DFT results

crystal  system  method  remark  out-of-plane polar cation-anion offset in cation plane 2 [Å]  out-of-plane polar cation-anion offset in cation plane 3 [Å]  out-of-plane polar cation-anion offset in cation plane 4 [Å]  out-of-plane polar cation-anion offset in cation plane 5 [Å]  out-of-plane polar cation-anion offset in cation plane 6 [Å]  out-of-plane polar cation-anion offset in cation plane 7 [Å]
MFM capacitor at V = 0 (film: Pca21 Hf0.5Zr0.5O2 (001), both electrodes: Mo (110))  8 cation planes thick, ordered alloy, bcc Mo strained to fit the film, abrupt single-domain model, polarization counted from cubic fluorite, with 1/2 O added for each outermost cation at its top interface, polarized toward the top interface, planes counted from the interface that the polarization points away from  r2SCAN+rVV10  not checked against measurements  0.27  0.29  0.29  0.29  0.29  0.29
MFM capacitor at V = 0 (film: Pca21 Hf0.5Zr0.5O2 (001), both electrodes: W (110))  8 cation planes thick, ordered alloy, bcc W strained to fit the film, abrupt single-domain model, polarization counted from cubic fluorite, with Al in place of all the outermost cations and 1/2 O removed for each outermost cation at its top interface, polarized away from the top interface, planes counted from the interface that the polarization points away from  r2SCAN+rVV10  not checked against measurements  0.29  0.26  0.27  0.28  0.28  0.28
a shorted capacitor of polar (Pca21) Hf0.5Zr0.5O2 (001) between Ti-ended TiN(111) electrodes  8 cation planes thick, ordered alloy, rock-salt TiN strained to fit the film, abrupt single-domain model, polarization counted from cubic fluorite, polarized from bottom to top, with one O vacancy between cation planes 5 and 6 from the bottom, on a site that is fourfold in the bulk, one per 79 Å², neutral cell, planes counted from the interface that the polarization points away from  r2SCAN+rVV10  not checked against measurements; the film became distorted at an interface  0.26  0.27  0.27  0.26  0.26  0.18